First-principles data

formula & space group & method & calculated band-gap energy [eV] \\
\hline
Pt2CuIn & I4/mmm & HSE06 hybrid DFT & 0.0 \\